Relaxed structures from a DFT study of interstitial N at the prismatic ⟨a⟩ edge dislocation in Zr (P63/mmc)

They can include metastable forms and reference structures, such as a clean host or a free molecule. Learned potentials proposed many of the starting structures, and made any amorphous part.

The defect in the dipole's cell (NZr648), relaxed in PBEsol with the first 428 atoms held:
649
Lattice="42.8226 0 0 1.4974 33.2304 0 0 0 10.2462" pbc="T T T"
Zr 32.232 1.549 0.002
Zr 35.514 1.585 0.002
Zr 38.797 1.658 0.001
Zr 42.098 1.768 0.001
Zr 2.595 1.905 0.001
Zr 5.899 1.98 0.001
Zr 9.207 1.999 0
Zr 12.515 1.992 0
Zr 15.815 1.95 0.001
Zr 27.325 4.314 0.002
Zr 30.59 4.271 0.002
Zr 33.858 4.281 0.002
Zr 37.131 4.336 0.002
Zr 24.057 4.397 0.002
Zr 40.414 4.427 0.001
Zr 20.778 4.509 0.001
Zr 0.894 4.551 0.001
Zr 17.471 4.646 0.001
Zr 4.231 4.682 0.001
Zr 7.544 4.727 0
Zr 10.853 4.735 0
Zr 14.162 4.714 0.001
Zr 28.981 7.032 0.002
Zr 32.212 7.011 0.002
Zr 35.45 7.041 0.002
Zr 25.745 7.098 0.002
Zr 38.702 7.116 0.001
Zr 22.488 7.199 0.002
Zr 41.988 7.227 0.001
Zr 19.185 7.325 0.002
Zr 2.51 7.369 0
Zr 5.886 7.537 -0.001
Zr 15.815 7.493 0.002
Zr 9.193 7.571 0
Zr 12.492 7.559 0
Zr 27.467 9.833 0.002
Zr 30.615 9.784 0.002
Zr 33.768 9.786 0.002
Zr 36.917 9.84 0.002
Zr 24.33 9.92 0.002
Zr 40.05 9.937 0.001
Zr 21.213 10.041 0.002
Zr 43.151 10.082 0
Zr 18.153 10.219 0.001
Zr 3.355 10.304 0
Zr 6.324 10.525 0
Zr 15.158 10.459 0
Zr 9.267 10.57 -0.001
Zr 12.204 10.558 0.001
Zr 29.077 12.608 0.002
Zr 32.178 12.577 0.002
Zr 35.278 12.61 0.002
Zr 38.373 12.695 0.002
Zr 41.447 12.831 0.001
Zr 1.659 13.036 0
Zr 19.847 12.976 0.001
Zr 4.687 13.236 0
Zr 16.818 13.181 0.001
Zr 7.727 13.33 0
Zr 10.751 13.344 0
Zr 13.777 13.309 0.001
Zr 33.693 15.406 0.002
Zr 36.757 15.468 0.002
Zr 39.818 15.588 0.002
Zr 42.86 15.772 0.001
Zr 3.085 15.954 0
Zr 15.351 16.044 0
Zr 6.154 16.076 0
Zr 9.221 16.135 0
Zr 12.281 16.124 0
Zr 38.214 18.342 0.002
Zr 41.251 18.511 0.001
Zr 1.485 18.677 0.001
Zr 4.565 18.797 0
Zr 7.654 18.88 0
Zr 10.747 18.906 0
Zr 13.839 18.861 0
Zr 39.639 21.227 0.002
Zr 42.685 21.39 0.002
Zr 2.952 21.513 0.001
Zr 6.061 21.604 0
Zr 12.302 21.647 0
Zr 9.18 21.653 0
Zr 38.037 23.979 0.003
Zr 41.047 24.099 0.002
Zr 1.312 24.213 0.001
Zr 4.434 24.31 0.001
Zr 7.579 24.374 0
Zr 10.735 24.395 0
Zr 38.808 26.79 0.002
Zr 42.164 26.887 0.002
Zr 2.624 26.989 0.001
Zr 5.873 27.066 0.001
Zr 9.109 27.109 0
Zr 12.341 27.111 0
Zr 37.078 29.42 0.001
Zr 40.378 29.477 0.001
Zr 43.692 29.613 0.001
Zr 4.163 29.723 0.001
Zr 7.441 29.791 0
Zr 10.717 29.817 0
Zr 38.689 32.14 0.002
Zr 41.984 32.232 0.001
Zr 2.478 32.367 0.001
Zr 5.774 32.464 0.001
Zr 9.064 32.509 0
Zr 12.359 32.514 0
Zr 33.878 0.727 2.563
Zr 37.167 0.782 2.563
Zr 40.465 0.885 2.563
Zr 0.959 1.019 2.562
Zr 4.252 1.104 2.562
Zr 7.548 1.144 2.562
Zr 10.858 1.146 2.562
Zr 14.158 1.115 2.562
Zr 28.945 3.427 2.563
Zr 32.221 3.416 2.563
Zr 35.497 3.45 2.563
Zr 38.778 3.525 2.563
Zr 42.074 3.641 2.563
Zr 19.111 3.702 2.562
Zr 2.565 3.772 2.562
Zr 5.868 3.815 2.562
Zr 9.192 3.811 2.562
Zr 12.52 3.81 2.562
Zr 15.829 3.793 2.562
Zr 30.59 6.118 2.563
Zr 33.822 6.127 2.563
Zr 24.126 6.227 2.563
Zr 27.36 6.154 2.563
Zr 37.06 6.177 2.563
Zr 20.871 6.325 2.563
Zr 40.314 6.259 2.563
Zr 0.78 6.364 2.562
Zr 4.149 6.444 2.561
Zr 7.514 6.436 2.561
Zr 10.855 6.436 2.562
Zr 14.204 6.439 2.563
Zr 17.565 6.43 2.563
Zr 32.183 8.837 2.564
Zr 25.886 8.916 2.563
Zr 29.029 8.854 2.564
Zr 35.339 8.866 2.564
Zr 38.481 8.937 2.563
Zr 22.765 9.011 2.563
Zr 41.598 9.038 2.562
Zr 19.672 9.122 2.563
Zr 1.852 9.156 2.561
Zr 7.788 9.242 2.561
Zr 10.742 9.245 2.56
Zr 13.693 9.245 2.559
Zr 4.849 9.253 2.56
Zr 16.643 9.253 2.563
Zr 27.494 11.63 2.563
Zr 30.61 11.58 2.564
Zr 33.733 11.583 2.563
Zr 36.851 11.641 2.563
Zr 24.39 11.719 2.563
Zr 39.957 11.738 2.563
Zr 21.299 11.835 2.563
Zr 43.042 11.869 2.562
Zr 3.256 12.031 2.561
Zr 18.245 11.991 2.562
Zr 6.252 12.135 2.561
Zr 9.245 12.12 2.561
Zr 12.247 12.128 2.562
Zr 15.234 12.129 2.562
Zr 32.161 14.324 2.564
Zr 35.254 14.362 2.564
Zr 38.341 14.453 2.564
Zr 41.419 14.58 2.563
Zr 1.649 14.751 2.562
Zr 4.686 14.91 2.562
Zr 16.806 14.877 2.562
Zr 7.721 14.977 2.562
Zr 10.741 14.984 2.562
Zr 13.764 14.97 2.562
Zr 36.75 17.173 2.564
Zr 39.817 17.304 2.563
Zr 42.862 17.494 2.562
Zr 3.083 17.668 2.562
Zr 6.146 17.778 2.561
Zr 9.209 17.829 2.561
Zr 12.265 17.821 2.561
Zr 38.212 20.021 2.564
Zr 41.238 20.234 2.563
Zr 1.455 20.429 2.563
Zr 4.534 20.555 2.562
Zr 7.631 20.631 2.562
Zr 10.731 20.654 2.562
Zr 39.538 22.972 2.564
Zr 42.577 23.181 2.563
Zr 2.863 23.314 2.562
Zr 6 23.404 2.562
Zr 12.303 23.443 2.561
Zr 9.15 23.45 2.561
Zr 40.446 25.893 2.564
Zr 43.78 26.027 2.563
Zr 4.234 26.131 2.562
Zr 7.483 26.199 2.562
Zr 10.718 26.221 2.562
Zr 38.716 28.563 2.563
Zr 42.052 28.706 2.563
Zr 2.528 28.824 2.562
Zr 5.808 28.908 2.562
Zr 9.079 28.956 2.562
Zr 12.346 28.957 2.561
Zr 37.046 31.26 2.563
Zr 40.349 31.346 2.563
Zr 43.67 31.486 2.562
Zr 4.143 31.59 2.562
Zr 7.425 31.656 2.562
Zr 10.708 31.683 2.562
Zr 13.991 31.662 2.562
Zr 32.232 1.549 5.125
Zr 35.515 1.585 5.125
Zr 38.797 1.658 5.125
Zr 42.098 1.768 5.124
Zr 2.595 1.905 5.124
Zr 5.899 1.98 5.124
Zr 9.207 1.999 5.123
Zr 12.515 1.992 5.123
Zr 15.815 1.95 5.124
Zr 27.325 4.314 5.125
Zr 30.59 4.271 5.125
Zr 33.857 4.28 5.125
Zr 37.131 4.336 5.125
Zr 24.057 4.397 5.125
Zr 40.414 4.427 5.124
Zr 20.778 4.509 5.124
Zr 0.894 4.551 5.124
Zr 17.471 4.646 5.124
Zr 4.231 4.682 5.124
Zr 7.544 4.728 5.123
Zr 10.853 4.735 5.123
Zr 14.162 4.714 5.124
Zr 28.981 7.032 5.125
Zr 32.212 7.011 5.125
Zr 35.45 7.041 5.125
Zr 25.745 7.098 5.125
Zr 38.702 7.116 5.125
Zr 22.489 7.199 5.125
Zr 41.988 7.227 5.124
Zr 19.185 7.325 5.125
Zr 2.51 7.369 5.123
Zr 5.886 7.537 5.122
Zr 15.815 7.493 5.125
Zr 9.193 7.571 5.123
Zr 12.492 7.559 5.123
Zr 27.467 9.833 5.125
Zr 30.615 9.784 5.125
Zr 33.768 9.786 5.125
Zr 36.917 9.84 5.125
Zr 24.33 9.92 5.125
Zr 40.05 9.937 5.124
Zr 21.213 10.041 5.125
Zr 43.151 10.082 5.123
Zr 18.153 10.219 5.124
Zr 3.355 10.304 5.123
Zr 6.324 10.525 5.123
Zr 15.158 10.459 5.123
Zr 9.267 10.57 5.123
Zr 12.204 10.558 5.124
Zr 29.077 12.608 5.125
Zr 32.178 12.577 5.125
Zr 35.278 12.609 5.125
Zr 38.373 12.694 5.125
Zr 41.447 12.831 5.124
Zr 1.659 13.036 5.123
Zr 19.847 12.975 5.125
Zr 4.687 13.236 5.123
Zr 16.818 13.181 5.124
Zr 7.727 13.33 5.123
Zr 10.75 13.344 5.123
Zr 13.776 13.309 5.124
Zr 33.693 15.406 5.125
Zr 36.757 15.468 5.125
Zr 39.818 15.588 5.125
Zr 42.86 15.772 5.124
Zr 3.085 15.954 5.123
Zr 15.351 16.044 5.124
Zr 6.154 16.076 5.123
Zr 9.221 16.135 5.123
Zr 12.281 16.124 5.123
Zr 38.214 18.342 5.125
Zr 41.251 18.511 5.124
Zr 1.485 18.677 5.124
Zr 4.565 18.797 5.123
Zr 7.654 18.88 5.123
Zr 10.747 18.906 5.123
Zr 13.839 18.861 5.123
Zr 39.639 21.227 5.125
Zr 42.685 21.39 5.125
Zr 2.952 21.513 5.124
Zr 6.061 21.604 5.123
Zr 12.302 21.647 5.123
Zr 9.18 21.653 5.123
Zr 38.036 23.979 5.126
Zr 41.047 24.099 5.125
Zr 1.312 24.213 5.125
Zr 4.434 24.31 5.124
Zr 7.579 24.374 5.123
Zr 10.735 24.395 5.123
Zr 38.808 26.79 5.125
Zr 42.164 26.887 5.125
Zr 2.624 26.989 5.124
Zr 5.873 27.066 5.124
Zr 9.109 27.109 5.123
Zr 12.341 27.111 5.123
Zr 37.078 29.42 5.124
Zr 40.378 29.477 5.124
Zr 43.693 29.613 5.124
Zr 4.163 29.723 5.124
Zr 7.441 29.791 5.123
Zr 10.717 29.817 5.123
Zr 38.689 32.14 5.125
Zr 41.984 32.232 5.124
Zr 2.478 32.367 5.124
Zr 5.774 32.464 5.124
Zr 9.064 32.509 5.124
Zr 12.359 32.514 5.123
Zr 33.878 0.727 7.686
Zr 37.167 0.782 7.686
Zr 40.465 0.885 7.686
Zr 0.959 1.019 7.685
Zr 4.252 1.104 7.685
Zr 7.547 1.144 7.685
Zr 10.857 1.146 7.685
Zr 14.158 1.115 7.685
Zr 28.945 3.427 7.686
Zr 32.221 3.416 7.686
Zr 35.497 3.45 7.686
Zr 38.778 3.526 7.686
Zr 42.074 3.641 7.686
Zr 19.111 3.702 7.685
Zr 2.565 3.772 7.686
Zr 5.868 3.815 7.685
Zr 9.192 3.811 7.685
Zr 12.52 3.81 7.685
Zr 15.829 3.793 7.685
Zr 30.59 6.118 7.686
Zr 33.822 6.127 7.686
Zr 24.126 6.227 7.686
Zr 27.36 6.154 7.686
Zr 37.06 6.177 7.686
Zr 20.871 6.325 7.686
Zr 40.314 6.259 7.686
Zr 0.78 6.364 7.685
Zr 4.149 6.444 7.684
Zr 7.513 6.436 7.684
Zr 10.855 6.436 7.685
Zr 14.203 6.439 7.686
Zr 17.565 6.43 7.686
Zr 32.183 8.837 7.687
Zr 25.886 8.916 7.686
Zr 29.029 8.854 7.687
Zr 35.339 8.866 7.687
Zr 38.481 8.937 7.686
Zr 22.765 9.011 7.686
Zr 41.598 9.038 7.685
Zr 19.672 9.122 7.686
Zr 1.852 9.156 7.684
Zr 7.788 9.242 7.684
Zr 10.742 9.245 7.683
Zr 13.693 9.245 7.682
Zr 4.849 9.253 7.683
Zr 16.643 9.253 7.686
Zr 27.495 11.63 7.686
Zr 30.61 11.58 7.687
Zr 33.733 11.583 7.687
Zr 36.851 11.641 7.686
Zr 24.39 11.719 7.686
Zr 39.957 11.738 7.686
Zr 21.299 11.835 7.686
Zr 43.042 11.869 7.685
Zr 3.256 12.031 7.684
Zr 18.245 11.991 7.685
Zr 6.252 12.135 7.684
Zr 9.245 12.12 7.684
Zr 12.247 12.129 7.685
Zr 15.234 12.129 7.685
Zr 32.161 14.324 7.687
Zr 35.254 14.362 7.687
Zr 38.341 14.453 7.687
Zr 41.419 14.58 7.686
Zr 1.649 14.751 7.685
Zr 4.686 14.91 7.685
Zr 16.806 14.877 7.685
Zr 7.721 14.977 7.685
Zr 10.741 14.984 7.685
Zr 13.764 14.969 7.685
Zr 36.75 17.173 7.687
Zr 39.817 17.304 7.686
Zr 42.862 17.494 7.685
Zr 3.083 17.668 7.685
Zr 6.146 17.778 7.684
Zr 9.209 17.829 7.684
Zr 12.265 17.821 7.684
Zr 38.212 20.021 7.687
Zr 41.238 20.234 7.686
Zr 1.455 20.429 7.686
Zr 4.534 20.555 7.685
Zr 7.631 20.631 7.685
Zr 10.731 20.654 7.685
Zr 39.538 22.973 7.687
Zr 42.577 23.181 7.686
Zr 2.863 23.314 7.685
Zr 6 23.404 7.685
Zr 12.303 23.443 7.684
Zr 9.15 23.45 7.684
Zr 40.446 25.893 7.687
Zr 43.78 26.027 7.686
Zr 4.234 26.131 7.685
Zr 7.483 26.199 7.685
Zr 10.719 26.221 7.684
Zr 38.716 28.563 7.686
Zr 42.052 28.706 7.686
Zr 2.528 28.824 7.685
Zr 5.808 28.908 7.685
Zr 9.079 28.956 7.684
Zr 12.346 28.957 7.685
Zr 37.046 31.26 7.686
Zr 40.349 31.346 7.686
Zr 43.67 31.486 7.686
Zr 4.143 31.59 7.685
Zr 7.425 31.656 7.685
Zr 10.708 31.683 7.685
Zr 13.991 31.662 7.685
Zr 25.67 1.622 0.002
Zr 28.945 1.561 0.002
Zr 19.1 1.846 0
Zr 25.979 12.684 0.001
Zr 22.895 12.802 0.001
Zr 30.639 15.396 0.003
Zr 27.569 15.462 0.003
Zr 24.506 15.57 0.001
Zr 29.146 18.241 0.008
Zr 32.167 18.238 0.006
Zr 26.098 18.337 0.001
Zr 35.18 18.257 0.003
Zr 16.927 18.774 0
Zr 27.701 21.065 0.011
Zr 30.672 21.08 0.023
Zr 33.663 21.105 0.001
Zr 36.644 21.099 0.004
Zr 21.62 21.395 0.002
Zr 32.179 23.976 0.007
Zr 35.116 23.995 0.006
Zr 28.668 26.762 0
Zr 32.056 26.786 0.003
Zr 35.423 26.799 0.005
Zr 21.986 26.925 0.019
Zr 27.09 29.415 0.014
Zr 30.395 29.397 0.002
Zr 33.736 29.413 0.001
Zr 17.241 29.747 -0.001
Zr 13.985 29.802 -0.001
Zr 28.77 32.103 0.003
Zr 32.071 32.073 0.002
Zr 35.389 32.086 0.001
Zr 25.486 32.182 0.001
Zr 22.203 32.295 -0.001
Zr 15.64 32.488 0.001
Zr 26.344 23.903 0.133
Zr 26.085 20.052 2.543
Zr 21.706 23.191 2.534
Zr 22.154 28.734 2.549
Zr 27.295 0.742 2.561
Zr 30.582 0.713 2.562
Zr 24.009 0.818 2.562
Zr 20.722 0.937 2.559
Zr 17.434 1.046 2.561
Zr 25.676 3.484 2.562
Zr 22.401 3.579 2.563
Zr 25.982 14.446 2.563
Zr 29.067 14.361 2.564
Zr 22.904 14.563 2.561
Zr 19.847 14.717 2.561
Zr 30.629 17.093 2.565
Zr 33.688 17.097 2.566
Zr 27.557 17.178 2.566
Zr 24.493 17.301 2.561
Zr 21.445 17.476 2.56
Zr 18.401 17.642 2.559
Zr 15.335 17.754 2.561
Zr 29.139 19.895 2.575
Zr 32.162 19.879 2.574
Zr 35.178 19.906 2.566
Zr 23.063 20.223 2.558
Zr 20.012 20.415 2.555
Zr 16.931 20.533 2.559
Zr 13.834 20.614 2.561
Zr 27.805 22.736 2.613
Zr 30.729 22.664 2.586
Zr 33.645 22.658 2.564
Zr 36.574 22.722 2.567
Zr 24.732 22.95 2.578
Zr 18.595 23.293 2.559
Zr 15.453 23.383 2.559
Zr 30.437 25.681 2.567
Zr 33.738 25.669 2.568
Zr 37.053 25.71 2.565
Zr 27.113 25.757 2.595
Zr 23.733 25.888 2.551
Zr 20.401 26.013 2.557
Zr 17.165 26.121 2.555
Zr 13.942 26.19 2.56
Zr 28.778 28.497 2.566
Zr 32.091 28.497 2.565
Zr 35.398 28.516 2.564
Zr 25.45 28.6 2.556
Zr 18.87 28.819 2.552
Zr 15.603 28.905 2.559
Zr 30.421 31.23 2.563
Zr 33.735 31.236 2.564
Zr 27.126 31.283 2.558
Zr 23.833 31.383 2.566
Zr 20.53 31.515 2.556
Zr 17.262 31.599 2.559
Zr 25.673 1.626 5.123
Zr 28.948 1.564 5.125
Zr 22.394 1.716 5.125
Zr 19.101 1.846 5.122
Zr 25.978 12.683 5.124
Zr 22.895 12.801 5.124
Zr 30.639 15.398 5.126
Zr 27.569 15.461 5.125
Zr 24.505 15.569 5.124
Zr 21.46 15.734 5.123
Zr 18.416 15.913 5.124
Zr 29.148 18.233 5.134
Zr 32.16 18.241 5.128
Zr 26.096 18.336 5.113
Zr 35.176 18.259 5.126
Zr 23.057 18.492 5.128
Zr 20.002 18.655 5.121
Zr 16.925 18.77 5.12
Zr 27.671 21.058 5.117
Zr 30.651 21.104 5.136
Zr 33.655 21.113 5.128
Zr 36.642 21.1 5.127
Zr 24.668 21.217 5.141
Zr 21.611 21.387 5.106
Zr 18.519 21.497 5.121
Zr 15.417 21.588 5.122
Zr 26.277 23.967 5.121
Zr 29.233 23.998 5.104
Zr 32.171 23.984 5.138
Zr 35.112 23.996 5.133
Zr 23.242 24.084 5.099
Zr 20.159 24.209 5.129
Zr 17.035 24.302 5.117
Zr 13.892 24.369 5.122
Zr 25.383 26.826 5.11
Zr 32.071 26.789 5.131
Zr 35.427 26.8 5.126
Zr 21.994 26.919 5.081
Zr 18.774 26.996 5.117
Zr 15.559 27.068 5.121
Zr 27.115 29.447 5.112
Zr 30.41 29.41 5.125
Zr 33.742 29.417 5.129
Zr 23.799 29.507 5.131
Zr 17.244 29.746 5.114
Zr 20.505 29.66 5.106
Zr 13.985 29.802 5.122
Zr 28.78 32.115 5.125
Zr 32.077 32.08 5.126
Zr 35.392 32.088 5.126
Zr 25.5 32.178 5.126
Zr 22.202 32.293 5.118
Zr 18.913 32.416 5.12
Zr 15.641 32.487 5.122
Zr 28.712 26.784 5.158
Zr 23.687 25.995 7.599
Zr 27.292 0.743 7.687
Zr 30.578 0.712 7.688
Zr 24.013 0.822 7.683
Zr 20.715 0.939 7.683
Zr 17.431 1.049 7.683
Zr 25.676 3.484 7.687
Zr 22.401 3.581 7.685
Zr 25.982 14.445 7.686
Zr 29.067 14.361 7.687
Zr 22.905 14.563 7.685
Zr 19.849 14.721 7.685
Zr 30.63 17.092 7.692
Zr 33.689 17.096 7.687
Zr 27.557 17.175 7.687
Zr 24.498 17.301 7.685
Zr 21.447 17.483 7.681
Zr 18.402 17.649 7.683
Zr 15.337 17.756 7.685
Zr 29.146 19.896 7.691
Zr 32.162 19.875 7.69
Zr 35.178 19.905 7.687
Zr 26.111 20.022 7.68
Zr 23.067 20.254 7.674
Zr 20.026 20.423 7.68
Zr 16.938 20.531 7.682
Zr 13.835 20.615 7.685
Zr 30.729 22.646 7.703
Zr 27.803 22.709 7.653
Zr 33.645 22.662 7.686
Zr 36.575 22.723 7.689
Zr 24.85 23.107 7.719
Zr 21.733 23.175 7.67
Zr 18.596 23.293 7.682
Zr 15.456 23.385 7.682
Zr 30.435 25.657 7.699
Zr 33.737 25.672 7.694
Zr 37.052 25.712 7.689
Zr 20.413 26.034 7.675
Zr 17.171 26.117 7.675
Zr 13.943 26.19 7.683
Zr 28.74 28.509 7.687
Zr 32.068 28.494 7.689
Zr 35.393 28.514 7.688
Zr 25.48 28.619 7.662
Zr 22.094 28.749 7.669
Zr 18.851 28.835 7.672
Zr 15.603 28.907 7.681
Zr 30.411 31.227 7.686
Zr 33.729 31.235 7.688
Zr 27.122 31.28 7.691
Zr 23.82 31.402 7.674
Zr 20.523 31.517 7.676
Zr 17.254 31.601 7.682
Zr 26.92 25.628 7.776
N 25.082 24.962 8.927
Zr 22.393 1.721 10.244
Zr 21.461 15.738 10.244
Zr 18.416 15.916 10.244
Zr 23.059 18.493 10.241
Zr 20.008 18.662 10.243
Zr 24.651 21.221 10.234
Zr 18.525 21.501 10.244
Zr 15.42 21.589 10.243
Zr 29.266 23.958 10.242
Zr 20.156 24.219 10.241
Zr 23.322 24.206 10.176
Zr 17.037 24.304 10.244
Zr 13.893 24.369 10.244
Zr 25.231 26.751 10.236
Zr 18.769 27.001 10.235
Zr 15.557 27.069 10.241
Zr 23.796 29.547 10.232
Zr 20.495 29.666 10.243
Zr 18.913 32.42 10.242

The defect in the perfect supercell (NZr256), relaxed in PBEsol with the first 40 atoms held:
257
Lattice="25.4644 0 0 12.7322 22.0528 0 0 0 10.2462" pbc="T T T"
Zr 15.915 1.838 0
Zr 15.915 7.351 0
Zr 15.915 12.864 0
Zr 11.141 15.621 0
Zr 20.69 15.621 0
Zr 25.464 18.377 0
Zr 28.648 18.377 0
Zr 31.831 18.377 0
Zr 27.056 21.134 0
Zr 30.239 21.134 0
Zr 15.915 3.676 2.562
Zr 15.915 9.189 2.562
Zr 14.324 11.945 2.562
Zr 17.507 11.945 2.562
Zr 12.732 14.702 2.562
Zr 15.915 14.702 2.562
Zr 19.098 14.702 2.562
Zr 23.873 17.459 2.562
Zr 33.422 17.459 2.562
Zr 28.648 20.215 2.562
Zr 15.915 1.838 5.123
Zr 15.915 7.351 5.123
Zr 15.915 12.864 5.123
Zr 11.141 15.621 5.123
Zr 20.69 15.621 5.123
Zr 25.464 18.377 5.123
Zr 28.648 18.377 5.123
Zr 31.831 18.377 5.123
Zr 27.056 21.134 5.123
Zr 30.239 21.134 5.123
Zr 15.915 3.676 7.685
Zr 15.915 9.189 7.685
Zr 14.324 11.945 7.685
Zr 17.507 11.945 7.685
Zr 12.732 14.702 7.685
Zr 15.915 14.702 7.685
Zr 19.098 14.702 7.685
Zr 23.873 17.459 7.685
Zr 33.422 17.459 7.685
Zr 28.648 20.215 7.685
Zr 3.184 1.812 0.014
Zr 6.377 1.826 0.005
Zr 9.555 1.835 0.002
Zr 12.733 1.837 0.001
Zr 19.098 1.837 0.001
Zr 22.276 1.835 0.003
Zr 25.455 1.826 0.006
Zr 7.973 4.591 0.005
Zr 11.144 4.595 0.003
Zr 14.325 4.595 0.001
Zr 17.507 4.595 0
Zr 20.688 4.595 0.004
Zr 23.858 4.592 0.006
Zr 6.389 7.365 0.012
Zr 9.56 7.355 0
Zr 22.271 7.355 0.001
Zr 25.442 7.365 0.014
Zr 7.966 10.116 0
Zr 11.145 10.111 0.001
Zr 14.325 10.108 0
Zr 17.506 10.108 0
Zr 20.686 10.111 0.002
Zr 23.865 10.116 0.001
Zr 27.051 10.123 0.005
Zr 30.244 10.124 0.005
Zr 12.734 12.865 0
Zr 19.098 12.865 0
Zr 22.28 12.868 -0.001
Zr 25.464 12.866 0.002
Zr 28.648 12.871 0.002
Zr 31.832 12.868 0.003
Zr 14.324 15.62 0
Zr 17.508 15.62 0
Zr 23.872 15.622 0
Zr 27.056 15.622 0
Zr 30.24 15.622 0.001
Zr 33.423 15.622 0.001
Zr 15.916 18.373 0.002
Zr 19.101 18.375 -0.001
Zr 22.282 18.377 0
Zr 35.014 18.377 0
Zr 14.323 21.123 0.002
Zr 17.509 21.123 0.001
Zr 20.691 21.133 0.003
Zr 23.874 21.134 0
Zr 33.422 21.134 0.001
Zr 36.605 21.133 0.005
Zr 1.585 0.916 2.561
Zr 4.779 0.915 2.562
Zr 7.963 0.915 2.565
Zr 11.144 0.917 2.563
Zr 14.324 0.918 2.562
Zr 17.504 0.918 2.562
Zr 20.685 0.916 2.564
Zr 23.865 0.915 2.566
Zr 3.183 3.662 2.562
Zr 6.378 3.667 2.564
Zr 9.554 3.671 2.565
Zr 12.735 3.674 2.563
Zr 19.095 3.674 2.563
Zr 22.275 3.671 2.566
Zr 25.45 3.668 2.565
Zr 4.785 6.438 2.561
Zr 7.961 6.428 2.56
Zr 11.144 6.431 2.562
Zr 14.323 6.431 2.562
Zr 17.505 6.432 2.562
Zr 20.685 6.431 2.562
Zr 23.866 6.428 2.561
Zr 27.044 6.439 2.561
Zr 6.364 9.194 2.561
Zr 9.549 9.188 2.559
Zr 12.733 9.188 2.561
Zr 19.097 9.188 2.562
Zr 22.28 9.189 2.561
Zr 25.464 9.194 2.561
Zr 28.646 9.204 2.564
Zr 7.958 11.949 2.561
Zr 11.14 11.946 2.561
Zr 20.689 11.946 2.561
Zr 23.87 11.95 2.562
Zr 27.055 11.953 2.564
Zr 30.238 11.952 2.564
Zr 9.549 14.703 2.562
Zr 22.28 14.703 2.562
Zr 25.463 14.705 2.562
Zr 28.647 14.706 2.563
Zr 31.831 14.705 2.563
Zr 11.139 17.457 2.562
Zr 14.322 17.458 2.562
Zr 17.507 17.458 2.562
Zr 20.69 17.457 2.562
Zr 27.055 17.46 2.562
Zr 30.238 17.459 2.562
Zr 12.729 20.211 2.562
Zr 15.915 20.214 2.561
Zr 19.101 20.211 2.562
Zr 22.283 20.213 2.562
Zr 25.465 20.214 2.562
Zr 31.828 20.214 2.562
Zr 35.01 20.213 2.563
Zr 3.184 1.822 5.122
Zr 6.366 1.832 5.125
Zr 9.55 1.838 5.125
Zr 12.733 1.838 5.124
Zr 19.098 1.839 5.124
Zr 22.282 1.838 5.126
Zr 25.466 1.833 5.125
Zr 4.785 4.588 5.125
Zr 7.963 4.599 5.125
Zr 11.146 4.595 5.123
Zr 14.325 4.595 5.124
Zr 17.507 4.595 5.123
Zr 20.687 4.596 5.124
Zr 23.869 4.598 5.125
Zr 27.046 4.589 5.125
Zr 6.38 7.359 5.121
Zr 9.555 7.355 5.12
Zr 12.735 7.353 5.123
Zr 19.095 7.353 5.123
Zr 22.276 7.355 5.121
Zr 25.451 7.36 5.122
Zr 28.647 7.364 5.124
Zr 7.965 10.111 5.12
Zr 11.145 10.11 5.121
Zr 14.325 10.108 5.123
Zr 17.506 10.109 5.123
Zr 20.687 10.11 5.122
Zr 23.867 10.112 5.121
Zr 27.051 10.111 5.124
Zr 30.245 10.111 5.124
Zr 9.553 12.867 5.123
Zr 12.734 12.866 5.123
Zr 19.098 12.866 5.123
Zr 22.279 12.867 5.123
Zr 25.462 12.868 5.123
Zr 28.648 12.866 5.125
Zr 31.834 12.868 5.123
Zr 14.325 15.62 5.123
Zr 17.508 15.62 5.123
Zr 23.872 15.622 5.123
Zr 27.056 15.622 5.124
Zr 30.24 15.621 5.124
Zr 33.424 15.622 5.124
Zr 12.732 18.374 5.123
Zr 15.916 18.374 5.122
Zr 19.099 18.375 5.123
Zr 22.282 18.377 5.123
Zr 35.014 18.377 5.123
Zr 14.325 21.127 5.121
Zr 17.508 21.127 5.122
Zr 20.692 21.13 5.124
Zr 23.873 21.133 5.124
Zr 33.422 21.133 5.124
Zr 36.604 21.131 5.124
Zr 1.587 0.903 7.681
Zr 4.779 0.903 7.681
Zr 7.965 0.911 7.685
Zr 11.144 0.916 7.684
Zr 14.324 0.918 7.685
Zr 17.505 0.918 7.685
Zr 20.685 0.916 7.684
Zr 23.864 0.911 7.685
Zr 3.182 3.693 7.691
Zr 6.388 3.661 7.672
Zr 9.559 3.671 7.684
Zr 12.735 3.674 7.687
Zr 19.095 3.675 7.687
Zr 22.27 3.672 7.685
Zr 25.441 3.662 7.674
Zr 4.758 6.422 7.688
Zr 7.971 6.434 7.681
Zr 11.141 6.431 7.681
Zr 14.323 6.432 7.685
Zr 17.505 6.432 7.684
Zr 20.686 6.432 7.682
Zr 23.857 6.435 7.681
Zr 27.071 6.422 7.69
Zr 6.375 9.2 7.68
Zr 9.554 9.192 7.682
Zr 12.732 9.189 7.685
Zr 19.097 9.189 7.685
Zr 22.275 9.192 7.683
Zr 25.453 9.2 7.681
Zr 28.646 9.215 7.672
Zr 7.957 11.947 7.681
Zr 11.141 11.945 7.684
Zr 20.689 11.946 7.685
Zr 23.872 11.947 7.683
Zr 27.053 11.956 7.684
Zr 30.24 11.956 7.684
Zr 9.549 14.702 7.685
Zr 22.28 14.703 7.685
Zr 25.462 14.705 7.686
Zr 28.647 14.707 7.684
Zr 31.831 14.705 7.686
Zr 11.139 17.457 7.685
Zr 14.323 17.457 7.685
Zr 17.506 17.457 7.685
Zr 20.69 17.457 7.685
Zr 27.055 17.459 7.685
Zr 30.239 17.459 7.685
Zr 12.73 20.212 7.683
Zr 15.914 20.208 7.684
Zr 19.099 20.213 7.683
Zr 22.282 20.212 7.686
Zr 25.465 20.214 7.685
Zr 31.829 20.214 7.685
Zr 35.011 20.212 7.687
N 3.183 5.513 8.965
Zr 4.759 4.605 10.242
Zr 27.073 4.604 10.244
Zr 28.648 7.333 10.242
Zr 12.735 7.352 10.245
Zr 19.096 7.352 10.245
Zr 9.552 12.867 10.245
Zr 12.732 18.375 10.245
